Simulation summary

Crystal; Symmetry; Functional; Result
ordered Mg0.5Zn0.5As2; F222, no. 22; r2SCAN+rVV10; enthalpy of formation -0.28 eV per atom
Li2HfN2; P-3m1, no. 164; r2SCAN meta-GGA; "m*_DOS,e 2.81 m₀; minimum directional electron effective mass 0.52 m₀; heaviest principal electron mass 4.26 m₀; energy of the next band above the CBM at the same k-point, relative to the CBM 2.89 eV; m*_DOS,h 1.39 m₀; smallest principal effective mass of holes 0.42 m₀"